Simulation summary

Zr2ON2 in P1, F on the O site, Wyckoff position 1a (0.02, 0.75, 0.03) / DD-RSH-CAM / (0/+1) level relative to the valence band maximum 2.93 eV / (0/+1) level's depth below the conduction band minimum 0.01 eV
disilicon dinitride oxide (Si2N2O) in Cmc2_1, complex of an O vacancy and Al on the Si site / HSE / net magnetic moment of the defect with charge +1 0 μ_B / net magnetic moment of the defect with charge -1 0 μ_B